Computed values

crystal  system  method  remark  result
amorphous SiO$_2$ surface with an OH density of 4.1 nm⁻²  reaction O-H* + O-MoCl4* → (O)2MoCl3* + HCl (later ligand exchange; following O-H* + MoCl5 → O-MoCl4* + HCl; the grafted Mo is bonded to one O and one OH of the surface), surface supercell of 1.45 nm²  transition-state theory on HSE06-D3(BJ)//r²SCAN+rVV10 with a CCSD(T) cluster correction  r2SCAN+rVV10 missed its lab check on barriers; a higher saddle may lie on the way; one patch of a glass that a learned potential made; the products lie above the transition state  log10 of the rate constant in s⁻¹ at 100 °C 4.5; log10 of the rate constant in s⁻¹ at 200 °C 6.1; log10 of the rate constant in s⁻¹ at 300 °C 7.1; log10 of the rate constant in s⁻¹ at 400 °C 7.8
otherwise H-passivated Si(001)-(2 × 1) surface  reaction SnH3* + H* → SnH2* + H2(g) (elimination from an adsorbed fragment; the group's H leaves with the other site's H) at the two atoms of one dimer (Ge-SnH3 and Ge-H), simulation cell of area 2.36 nm²  transition-state theory on HSE06-D3(BJ)//r²SCAN+rVV10 with a CCSD(T) cluster correction  not checked against measurements  log₁₀(k/s⁻¹) for barrier crossing at 400 °C -0.2; log₁₀(k/s⁻¹) for barrier crossing at 600 °C 3.0; log₁₀(k/s⁻¹) for barrier crossing at 800 °C 5.1; log₁₀(k/s⁻¹) for barrier crossing at 1000 °C 6.5